Computed values

C₁₈H₈N₄O₂ (C2/m), at 0.5 GPa by r²SCAN -> hole mass (harmonic mean over directions) 1.816 m_e
beta-NiC₂O₄ by MS-PBEl (remark: doubtful) -> hole mass (harmonic mean over directions) 1.708 m_e
Ca₃GeO₅ (I4/mcm) by mBJ -> hole mass (harmonic mean over directions) 2.012 m_e
C₉H₉ClO₃ (P2₁) by MS0 -> hole mass (harmonic mean over directions) 2.731 m_e
H3GaNF3 (Aem2), +2.25% biaxial strain in the (010) plane by GLLB-SC (remark: doubtful) -> hole mass (harmonic mean over directions) 6.779 m_e
B2PAs (I-42d), +1.6% uniaxial strain along [001] by GFN1-xTB (tight binding) -> hole mass (harmonic mean over directions) 0.218 m_e, energy relative to the unstrained cell 2.518 meV/atom, uniaxial stress, positive in tension 4.060 GPa
antipolar orthorhombic ZrO₂, -1.6% biaxial strain in the (001) plane by r²SCAN (remark: doubtful) -> hole mass (harmonic mean over directions) 2.179 m_e, energy relative to the unstrained cell 7.419 meV/atom
polar orthorhombic HfO₂ (Pca2₁) by r²SCAN -> hole mass (harmonic mean over directions) 1.959 m_e
Cs₂ScAgH₆ (Fm3̄m) by HSE06 (remark: doubtful) -> hole mass (harmonic mean over directions) 1.271 m_e
trigonal Se (P3₁21), +1.5% shear strain between [11-20] and [0001] by GGA-PBEsol (remark: doubtful) -> hole mass (harmonic mean over directions) 0.488 m_e; vs lab value: unstrained Se (trigonal, P3121): hole mass 1.4 m_e (density-of-states)
CuGaSiTe4 (I-4), on the lattice of CuInSiTe4 by WC (remark: doubtful) -> hole mass (harmonic mean over directions) 0.417 m_e
Ag₂UF₈ (I4/mmm) by PBEsol+U+SOC (remark: doubtful) -> hole mass (harmonic mean over directions) 8.560 m_e
C₂₈H₁₈P₆ (P1̄) by r2SCAN+D3(BJ) (remark: doubtful) -> hole mass (harmonic mean over directions) 0.597 m_e
Na2CdSnSSe3 (Cm) by GGA-PBEsol (remark: doubtful) -> hole mass (harmonic mean over directions) 1.143 m_e
Bi2ScS4I (C2/m) by GGA-PBEsol (remark: doubtful) -> hole mass (harmonic mean over directions) 0.433 m_e
beta-CuCNS (P6₃mc) by PBEsol+D3(BJ) -> hole mass (harmonic mean over directions) 0.821 m_e
C12H6Se6 (C2/c) by r2SCAN+D3(BJ) (remark: doubtful) -> hole mass (harmonic mean over directions) 3.693 m_e
Tl₂GeSe₃ (P1̄), +0.75% biaxial strain in the (001) plane by r²SCAN -> hole mass (harmonic mean over directions) 0.699 m_e, energy relative to the unstrained cell 0.170 meV/atom, mean in-plane stress, positive in tension 0.188 GPa
Rb₄Mg₂SnSi (Amm2) by PBEsol+D3(BJ) (remark: doubtful: the gap is so narrow that the bands may be inverted) -> hole mass (harmonic mean over directions) 1.314 m_e
BaSr2CaS4 (Cmmm), -3% biaxial strain in the (001) plane by r²SCAN -> hole mass (harmonic mean over directions) 0.563 m_e, energy relative to the unstrained cell 17.61 meV/atom, mean in-plane stress, positive in tension -3.464 GPa
Al₃GaBP₅ (Cm) by r²SCAN -> hole mass (harmonic mean over directions) 0.306 m_e
SnSi₅C₆ (R3), -3% uniaxial strain along [0001], other dimensions held by LDA -> hole mass (harmonic mean over directions) 0.699 m_e
Sr₂HfSe₄ (P2₁/m), on the lattice of Ba2HfSe4 by HSE06 (remark: doubtful) -> hole mass (harmonic mean over directions) 1.236 m_e
CsRbO₂ (C2/c), on the lattice of CsKO2 by LAK -> hole mass (harmonic mean over directions) 3.756 m_e
AgGa2S3Cl (Cm) by AK13 (remark: doubtful) -> hole mass (harmonic mean over directions) 1.063 m_e
MgHg2Zn2Te5 (C2221) by r²SCAN -> hole mass (harmonic mean over directions) 0.191 m_e, energy relative to the I-4m2 order -0.277 meV/atom
CsTlPdSe₂ (Imm2) by SCAN (remark: doubtful) -> hole mass (harmonic mean over directions) 1.131 m_e
ZnTe (P6₄22), -3.6% biaxial strain in the (11-20) plane by GGA-PBEsol -> hole mass (harmonic mean over directions) 0.081 m_e, energy relative to the unstrained cell 22.46 meV/atom, mean in-plane stress, positive in tension -3.987 GPa; vs lab value: unstrained ZnTe (zincblende, F-43m): hole mass 0.6 m_e
Sc₆WO₁₂ (R3̄), +1.2% biaxial strain in the (0001) plane by GGA-PBEsol (remark: doubtful) -> hole mass (harmonic mean over directions) 1.050 m_e
n-butane (C₄H₁₀), at 2 GPa by r2SCAN+D3(BJ) (remark: doubtful) -> hole mass (harmonic mean over directions) 4.367 m_e
Sr₂Ni₃O₈ (C2/m) by BEEF-vdW (remark: doubtful) -> hole mass (harmonic mean over directions) 3.181 m_e
LiScPb₂O₆ (R3) by GGA-PBEsol (remark: doubtful) -> hole mass (harmonic mean over directions) 3.275 m_e